Q: What does DFT-HSE06 give for a neutral N interstitial in YRuAl11 [P-1] (26-atom cell)?
A: The density of electronic states g(E) within roughly 0.4 eV on either side of the Fermi level is 0.313 states/eV per atom.

Task: estimate the DFT-PBEsol result for a Mg-on-In substitution (13-fold site) in Sn<sub>6</sub>GaIn<sub>8</sub> [R-3, #148] (site fraction 1/16).
Answer: density of electronic states g(E) within roughly 0.4 eV on either side of the Fermi level 0.480 states/eV per atom

Q: What does DFT-r2SCAN give for SnAuSb [P3m1, #156]?
A: The density of electronic states g(E) within roughly 0.4 eV on either side of the Fermi level is 0.511 states/eV per atom.

Task: estimate the SG4 result for a neutral vacancy on the Te sublattice (site 1 of 2) in La<sub>6</sub>GeP<sub>2</sub>Te<sub>3</sub> [P-1, #2] (supercell of 36 atoms).
Answer: density of electronic states g(E) within roughly 0.4 eV on either side of the Fermi level 0.480 states/eV per atom

Q: What does DFT-PBEsol give for NiFeB [Pnma, #62]?
A: The density of electronic states g(E) within roughly 0.4 eV on either side of the Fermi level is 0.632 states/eV per atom, the spin polarization near E<sub>F</sub> is -40.52 % and the maximum spin magnetic moment on a single atom is 2.181 μB.

Q: What does r2SCAN+SOC give for Pd substituting for Pt in Pt2Ag [I4/mmm] (1 in 18)?
A: The density of electronic states g(E) within roughly 0.4 eV on either side of the Fermi level is 0.853 states/eV per atom.

Task: estimate the TM result for NiZr<sub>4</sub>Ge [I422, #97].
Answer: density of electronic states g(E) within roughly 0.4 eV on either side of the Fermi level 1.133 states/eV per atom

Q: What does DFT-PBEsol give for Co<sub>2</sub>ErSi<sub>2</sub> [I4/mmm, #139] (remark: doubtful)?
A: The density of electronic states g(E) within roughly 0.4 eV on either side of the Fermi level is 1.372 states/eV per atom.

Q: What does DFT-PBEsol give for a Si-on-Al substitution (site 3 of 7) in Al<sub>3</sub>Cu [P-3m1, #164] (dopant: Si, 2.08%)?
A: The density of electronic states g(E) within roughly 0.4 eV on either side of the Fermi level is 0.366 states/eV per atom.

Q: What does DFT-PBEsol give for B2 PdCu [Pm-3m]?
A: The density of electronic states g(E) within roughly 0.4 eV on either side of the Fermi level is 1.103 states/eV per atom.

Q: What does DFT-PBEsol give for a neutral vacancy on the Ca sublattice in RuCa<sub>2</sub>LiO<sub>6</sub> [P2<sub>1</sub>/c, #14] (supercell of 40 atoms)?
A: The density of electronic states g(E) within roughly 0.4 eV on either side of the Fermi level is 0.460 states/eV per atom, the spin polarization near E<sub>F</sub> is 3.35 %, the net spin magnetization integrated over the cell is 0.349 μB and the maximum spin magnetic moment on a single atom is 0.061 μB.

Task: estimate the DFT-PBEsol result for In<sub>2</sub>PtMg<sub>6</sub> [P31m, #157].
Answer: density of electronic states g(E) within roughly 0.4 eV on either side of the Fermi level 0.362 states/eV per atom